Crystal; Symmetry; Theory; Result; lab value
KO2Sc; R-3m; a calculation of effective masses (r²SCAN on HSE06's structure, without spin-orbit coupling); "smallest principal effective mass of holes 1.18 m₀; maximum eigenvalue of the hole effective-mass tensor 8.55 m₀; vertical energy spacing from the valence band edge to the next band below 0.00 eV; minimum CB to CB+1 separation ΔE_min around the CBM 2.04 eV; closest approach in energy of the top valence band to the next lower band around the VBM 0.00 eV"; -
CdInLiS2; P3m1; a calculation of effective masses (r²SCAN on HSE06's structure, without spin-orbit coupling); "smallest principal effective mass of holes 0.20 m₀; maximum eigenvalue of the hole effective-mass tensor 1.63 m₀; vertical energy spacing from the valence band edge to the next band below 1.08 eV; minimum CB to CB+1 separation ΔE_min around the CBM 2.04 eV; minimum vertical separation between the two highest valence bands near the VBM (r2SCAN) 0.98 eV"; -
InLaO3; R3c; a calculation of effective masses (r²SCAN on HSE06's structure, without spin-orbit coupling); "smallest principal effective mass of holes 3.06 m₀; maximum eigenvalue of the hole effective-mass tensor 3.45 m₀; vertical energy spacing from the valence band edge to the next band below 0.07 eV; minimum CB to CB+1 separation ΔE_min around the CBM 1.36 eV; closest approach in energy of the top valence band to the next lower band around the VBM 0.00 eV"; -
Br2Ga3SbSe2; Imm2; a calculation of effective masses (r²SCAN on HSE06's structure, without spin-orbit coupling); "smallest principal effective mass of holes 0.12 m₀; vertical energy spacing from the valence band edge to the next band below 0.91 eV; minimum CB to CB+1 separation ΔE_min around the CBM 0.55 eV; closest approach in energy of the top valence band to the next lower band around the VBM 0.76 eV; average effective mass of the heavier carrier (r2SCAN) 0.37 m₀"; -
gamma-CuBr; F-43m; a calculation of effective masses (r²SCAN on HSE06's structure, without spin-orbit coupling); "smallest principal effective mass of holes 1.43 m₀; maximum eigenvalue of the hole effective-mass tensor 1.43 m₀; vertical energy spacing from the valence band edge to the next band below 0.00 eV; minimum CB to CB+1 separation ΔE_min around the CBM 5.00 eV; closest approach in energy of the top valence band to the next lower band around the VBM 0.00 eV; average effective mass of the heavier carrier (r2SCAN) 1.43 m₀"; hole mass = 1.4 m_e
Mg3In2N4; C2; r2SCAN; "smallest principal effective mass of holes 1.22 m₀; maximum eigenvalue of the hole effective-mass tensor 2.20 m₀; hole density-of-states effective mass 2.57 m₀; vertical energy spacing from the valence band edge to the next band below 0.07 eV; closest approach in energy of the top valence band to the next lower band around the VBM 0.00 eV; splitting between the spin-up and spin-down valence band maxima 0.00 eV"; -
In2O2(CO3); Cmcm; a calculation of effective masses (r²SCAN on HSE06's structure, without spin-orbit coupling); "smallest principal effective mass of holes 1.21 m₀; maximum eigenvalue of the hole effective-mass tensor 2.66 m₀; vertical energy spacing from the valence band edge to the next band below 0.36 eV; min[E_CB2(k) − E_CB1(k)] for k near the CBM (r2SCAN) 0.99 eV; closest approach in energy of the top valence band to the next lower band around the VBM 0.12 eV; magnitude of the exchange splitting of the conduction band edge 0.00 eV"; -
O4PbRa2; I4/mmm; a calculation of effective masses (r²SCAN on HSE06's structure, without spin-orbit coupling); "smallest principal effective mass of holes 1.06 m₀; maximum eigenvalue of the hole effective-mass tensor 2.30 m₀; vertical energy spacing from the valence band edge to the next band below 0.15 eV; min[E_CB2(k) − E_CB1(k)] for k near the CBM (r2SCAN) 2.91 eV; closest approach in energy of the top valence band to the next lower band around the VBM 0.06 eV"; -
Cd2SnO4; Pbam; a calculation of effective masses (r²SCAN on HSE06's structure, without spin-orbit coupling); "smallest principal effective mass of holes 1.84 m₀; maximum eigenvalue of the hole effective-mass tensor 36.78 m₀; vertical energy spacing from the valence band edge to the next band below 0.02 eV; minimum CB to CB+1 separation ΔE_min around the CBM 2.94 eV; closest approach in energy of the top valence band to the next lower band around the VBM 0.00 eV; magnitude of the exchange splitting of the conduction band edge 0.00 eV"; -
GeHfO4; I41/a; a calculation of effective masses (r²SCAN on HSE06's structure, without spin-orbit coupling); "smallest principal effective mass of holes 2.27 m₀; maximum eigenvalue of the hole effective-mass tensor 29.33 m₀; vertical energy spacing from the valence band edge to the next band below 0.00 eV; minimum CB to CB+1 separation ΔE_min around the CBM 0.61 eV; closest approach in energy of the top valence band to the next lower band around the VBM 0.00 eV"; -
NaGe2N3; Cmc21; a calculation of effective masses (r²SCAN on HSE06's structure, without spin-orbit coupling); "smallest principal effective mass of holes 1.73 m₀; maximum eigenvalue of the hole effective-mass tensor 6.05 m₀; vertical energy spacing from the valence band edge to the next band below 0.06 eV; minimum CB to CB+1 separation ΔE_min around the CBM 1.81 eV; closest approach in energy of the top valence band to the next lower band around the VBM 0.00 eV"; -
CLiN3Si; P3m1; a calculation of effective masses (r²SCAN on HSE06's structure, without spin-orbit coupling); "smallest principal effective mass of holes 2.06 m₀; vertical energy spacing from the valence band edge to the next band below 0.00 eV; min[E_CB2(k) − E_CB1(k)] for k near the CBM (r2SCAN) 2.21 eV; closest approach in energy of the top valence band to the next lower band around the VBM 0.00 eV"; -
InTiO3; P-31m; a calculation of effective masses (r²SCAN on HSE06's structure, without spin-orbit coupling); "smallest principal effective mass of holes 0.32 m₀; maximum eigenvalue of the hole effective-mass tensor 2.00 m₀; vertical energy spacing from the valence band edge to the next band below 1.09 eV; minimum CB to CB+1 separation ΔE_min around the CBM 0.37 eV; closest approach in energy of the top valence band to the next lower band around the VBM 0.99 eV; magnitude of the exchange splitting of the conduction band edge 0.00 eV"; -
ordered In0.5Al0.5S; I-42d; a calculation of effective masses (r²SCAN on HSE06's structure, without spin-orbit coupling); "smallest principal effective mass of holes 0.47 m₀; maximum eigenvalue of the hole effective-mass tensor 0.84 m₀; vertical energy spacing from the valence band edge to the next band below 0.68 eV; minimum CB to CB+1 separation ΔE_min around the CBM 0.74 eV; minimum vertical separation between the two highest valence bands near the VBM (r2SCAN) 0.25 eV"; -
TlGa3O6; Cm; a calculation of effective masses (r²SCAN on HSE06's structure, without spin-orbit coupling); "smallest principal effective mass of holes 1.97 m₀; maximum eigenvalue of the hole effective-mass tensor 8.09 m₀; vertical energy spacing from the valence band edge to the next band below 0.23 eV; minimum CB to CB+1 separation ΔE_min around the CBM 3.60 eV; closest approach in energy of the top valence band to the next lower band around the VBM 0.00 eV"; -
ordered Ag2Se0.5S0.5; Amm2; a calculation of effective masses (r²SCAN on HSE06's structure, without spin-orbit coupling); "smallest principal effective mass of holes 0.25 m₀; maximum eigenvalue of the hole effective-mass tensor 1.86 m₀; vertical energy spacing from the valence band edge to the next band below 0.41 eV; minimum CB to CB+1 separation ΔE_min around the CBM 0.22 eV; closest approach in energy of the top valence band to the next lower band around the VBM 0.16 eV; average effective mass of the heavier carrier (r2SCAN) 0.55 m₀"; -
Li2O; Fm-3m; a calculation of effective masses (r²SCAN on HSE06's structure, without spin-orbit coupling); "smallest principal effective mass of holes 2.18 m₀; maximum eigenvalue of the hole effective-mass tensor 2.18 m₀; vertical energy spacing from the valence band edge to the next band below 0.00 eV; minimum CB to CB+1 separation ΔE_min around the CBM 5.00 eV; closest approach in energy of the top valence band to the next lower band around the VBM 0.00 eV"; -
AsCdScSe; P3m1; r2SCAN; "smallest principal effective mass of holes 0.28 m₀; maximum eigenvalue of the hole effective-mass tensor 1.22 m₀; hole density-of-states effective mass 0.75 m₀; vertical energy spacing from the valence band edge to the next band below 0.00 eV; closest approach in energy of the top valence band to the next lower band around the VBM 0.00 eV; splitting between the spin-up and spin-down valence band maxima 0.00 eV"; -
AcO6Ra2Ta; R-3; a calculation of effective masses (r²SCAN on HSE06's structure, without spin-orbit coupling); "smallest principal effective mass of holes 1.63 m₀; maximum eigenvalue of the hole effective-mass tensor 1.99 m₀; vertical energy spacing from the valence band edge to the next band below 0.15 eV; minimum CB to CB+1 separation ΔE_min around the CBM 0.90 eV; closest approach in energy of the top valence band to the next lower band around the VBM 0.00 eV"; -
KSi2N3; Cmc21; a calculation of effective masses (r²SCAN on HSE06's structure, without spin-orbit coupling); "smallest principal effective mass of holes 0.53 m₀; maximum eigenvalue of the hole effective-mass tensor 2.55 m₀; vertical energy spacing from the valence band edge to the next band below 0.47 eV; minimum CB to CB+1 separation ΔE_min around the CBM 0.00 eV; closest approach in energy of the top valence band to the next lower band around the VBM 0.39 eV"; -
ScOBr; Pmmn; r²SCAN+D4; "smallest principal effective mass of holes 0.71 m₀; vertical energy spacing from the valence band edge to the next band below 0.09 eV; average in-plane mh* 1.15 m₀"; -
β-N4Si3; P63/m; a calculation of effective masses (r²SCAN on HSE06's structure, without spin-orbit coupling); "smallest principal effective mass of holes 0.91 m₀; maximum eigenvalue of the hole effective-mass tensor 1.83 m₀; vertical energy spacing from the valence band edge to the next band below 1.18 eV; min[E_CB2(k) − E_CB1(k)] for k near the CBM (r2SCAN) 0.21 eV; closest approach in energy of the top valence band to the next lower band around the VBM 0.53 eV"; -
AlAsSi3; Cc; a calculation of effective masses (r²SCAN on HSE06's structure, without spin-orbit coupling); "smallest principal effective mass of holes 0.22 m₀; maximum eigenvalue of the hole effective-mass tensor 0.75 m₀; vertical energy spacing from the valence band edge to the next band below 0.00 eV; minimum CB to CB+1 separation ΔE_min around the CBM 0.18 eV; closest approach in energy of the top valence band to the next lower band around the VBM 0.00 eV; magnitude of the exchange splitting of the conduction band edge 0.00 eV"; -
zincblende SeZn; -; a calculation of effective masses (r²SCAN on HSE06's structure, without spin-orbit coupling); "smallest principal effective mass of holes 0.67 m₀; maximum eigenvalue of the hole effective-mass tensor 0.67 m₀; vertical energy spacing from the valence band edge to the next band below 0.00 eV; minimum CB to CB+1 separation ΔE_min around the CBM 4.39 eV; closest approach in energy of the top valence band to the next lower band around the VBM 0.00 eV; average effective mass of the heavier carrier (r2SCAN) 0.67 m₀"; hole mass = 0.6 m_e (zincblende)